DFT results

hybrid DFT (HSE06) gives a neutral Si-site vacancy (V_Si) (next to 2 Ge, 4 Mo, 4 Ru and 4 Si) in Ge2 Mo2 Ru3 Si3 in P2/m (periodic cell with 30 atoms) a N(E) within ~0.4 eV of E_F of 0.443 states/eV per atom. DFT (PBEsol) predicts that a neutral Zr-site vacancy (V_Zr) (6-fold site) in Ge4 Ta1 Zr5 in P4/m (periodic cell with 30 atoms) has a N(E) within ~0.4 eV of E_F of 0.639 states/eV per atom. r²SCAN+D3(BJ) gives ordered Zr₀.₇₅Ti₀.₂₅Te₂ in R-3m (remark: doubtful) a N(E) within ~0.4 eV of E_F of 0.293 states/eV per atom. hybrid DFT (HSE06) gives a neutral Hf-site vacancy (V_Hf) in Fe4 Hf1 Pt1 in F-43m (periodic cell with 24 atoms) a N(E) within ~0.4 eV of E_F of 0.510 states/eV per atom, a spin polarization around the Fermi energy of -36.13 % and a largest local magnetic moment (spin contribution) of 3.034 μ_B. r²SCAN+D4 predicts that an In-for-Ga substitution (In_Ga) (site 1 of 3) in Cu1 Ga8 Mg2 in Cmmm (sublattice concentration 1/24) has a N(E) within ~0.4 eV of E_F of 0.340 states/eV per atom. hybrid DFT (HSE06) predicts that a Si-for-Ge substitution (Si_Ge) (5-fold site) in Al1 Ca2 Ge3 Zn4 in P-4m2 (sublattice concentration 1/12) has a N(E) within ~0.4 eV of E_F of 0.161 states/eV per atom. BEEF-vdW gives an Y-for-Cd substitution (Y_Cd) in NaCl-type cadmium(II) selenide (sublattice concentration 1/16) a N(E) within ~0.4 eV of E_F of 0.065 states/eV per atom. DFT (PBEsol) gives a Sr-for-La substitution (Sr_La) in Ag1 La1 Mg2 in F-43m (sublattice concentration 1/8) a N(E) within ~0.4 eV of E_F of 0.616 states/eV per atom. DFT (PBEsol) gives Sn substituting for Al in ScAgZnAl in F-43m (1 in 8) a N(E) within ~0.4 eV of E_F of 0.342 states/eV per atom. DFT (LDA) predicts that Fe2 Pd5 Pt1 in I4/mmm has a N(E) within ~0.4 eV of E_F of 1.093 states/eV per atom, a spin polarization around the Fermi energy of -48.10 %, a Hill shear modulus of 88.59 GPa, an isotropic Young's modulus in the Voigt–Reuss–Hill (VRH) scheme of 235.6 GPa, a largest local magnetic moment (spin contribution) of 3.199 μ_B and an E_MAE (easy axis > 0) of 0.052 meV per atom. hybrid DFT (HSE06) gives a neutral Sc-site vacancy (V_Sc) (6-fold site) in N6 Sc8 Zr1 in R-3 (periodic cell with 30 atoms) a N(E) within ~0.4 eV of E_F of 0.259 states/eV per atom. optPBE-vdW gives Co1 Ge2 Ni3 Si2 Y2 in I2₁2₁2₁ a N(E) within ~0.4 eV of E_F of 0.539 states/eV per atom, a spin polarization around the Fermi energy of -0.14 % and a largest local magnetic moment (spin contribution) of 0.627 μ_B. r²SCAN+SOC gives a neutral P interstitial (Pᵢ) in P3 Te4 Y8 Zn1 in R-3m (periodic cell with 32 atoms) a N(E) within ~0.4 eV of E_F of 0.395 states/eV per atom. DFT (PBEsol) predicts that LaYC4 in P4/nmm has a N(E) within ~0.4 eV of E_F of 0.277 states/eV per atom. AM05 predicts that Si substituting for C (next to 3 Nb and 3 Ta) in Hf2Ta3Nb2C7 in R-3m (14.3% Si) has a N(E) within ~0.4 eV of E_F of 0.416 states/eV per atom. DFT (PBEsol) predicts that a Sn-for-Ga substitution (Sn_Ga) in Ti₂GaC MAX phase in P6₃/mmc (sublattice concentration 1/8) has a N(E) within ~0.4 eV of E_F of 0.356 states/eV per atom. hybrid DFT (HSE06) gives neutral Al on the Co site (Al_Co) (site 1 of 2) in Al5 Co4 V1 in P4/mmm (periodic cell with 40 atoms) a N(E) within ~0.4 eV of E_F of 0.275 states/eV per atom. r²SCAN+rVV10 predicts that Ag1 Au6 in P4/mmm has a N(E) within ~0.4 eV of E_F of 0.232 states/eV per atom. HSE12s+SOC gives a neutral Ta vacancy (site 2 of 2) in MgTa3B8 in P6/mmm (48-atom cell) a N(E) within ~0.4 eV of E_F of 0.208 states/eV per atom. MS1 predicts that Bi substituting for W (site 2 of 2) in NbW2SnS8 in P3m1 (1 in 6) has a N(E) within ~0.4 eV of E_F of 0.317 states/eV per atom. DFT (PBEsol) predicts that a Li-for-Si substitution (Li_Si) in Ru2 Si1 in Pnma (sublattice concentration 1/8) has a N(E) within ~0.4 eV of E_F of 0.875 states/eV per atom. SOGGA predicts that YbNi5 in P6/mmm (remark: 4f moments left out) has a N(E) within ~0.4 eV of E_F of 1.461 states/eV per atom, a spin polarization around the Fermi energy of -36.08 % and a largest local magnetic moment (spin contribution) of 0.461 μ_B. DFT (PBEsol) predicts that an In-for-Sr substitution (In_Sr) in Cu3 O5 Sr2 in Cmmm (sublattice concentration 1/8) has a N(E) within ~0.4 eV of E_F of 0.262 states/eV per atom. DFT (PBEsol) predicts that P1 Pd8 Si2 in C2/m has a N(E) within ~0.4 eV of E_F of 0.322 states/eV per atom, a Hill shear modulus of 41.16 GPa, an isotropic Young's modulus in the Voigt–Reuss–Hill (VRH) scheme of 115.3 GPa, a Hill-averaged Poisson ratio of 0.401, an aggregate compressional wave velocity V_P of 4.975 km s⁻¹ and a S-wave velocity of the polycrystalline material of 2.020 km s⁻¹. hybrid DFT (HSE06) gives a neutral Li interstitial (Liᵢ) in S8 Sn1 Ta1 W2 in Imm2 (periodic cell with 24 atoms) (remark: doubtful: the cells may differ in a second way, such as a distortion that only some of them made, so their differences needn't come from the stated change) a N(E) within ~0.4 eV of E_F of 0.177 states/eV per atom. r²SCAN+SOC gives a neutral Bi-site vacancy (V_Bi) in Bi1 Ga1 Sr1 in Pnma (periodic cell with 24 atoms) a N(E) within ~0.4 eV of E_F of 0.259 states/eV per atom. DFT (PBEsol) predicts that Co2 Ir1 Nb1 in P4/mmm has a N(E) within ~0.4 eV of E_F of 0.886 states/eV per atom. DFT (r2SCAN) gives C4 In2 Pb1 Sn1 Ta8 in Imm2 a N(E) within ~0.4 eV of E_F of 0.431 states/eV per atom and an excess enthalpy over a mechanical mixture of P-6m2 Ta₄InSnC₂ and P-6m2 Ta₄InPbC₂ of 1.955 meV per atom. DFT (PBEsol) predicts that Ag4Zn in C2/m has a N(E) within ~0.4 eV of E_F of 0.260 states/eV per atom. hybrid DFT (HSE06) gives Sc2CoSiGe in C2/m a N(E) within ~0.4 eV of E_F of 0.423 states/eV per atom. DFT (PBEsol) predicts that a Co-for-Rh substitution (Co_Rh) in C15 LaRh₂ in Fd-3m (sublattice concentration 1/16) has a N(E) within ~0.4 eV of E_F of 0.806 states/eV per atom. r²SCAN+SOC predicts that a neutral W-site vacancy (V_W) (site 2 of 3) in Al2 C4 Ti3 W3 in P3m1 (periodic cell with 48 atoms) has a N(E) within ~0.4 eV of E_F of 0.398 states/eV per atom.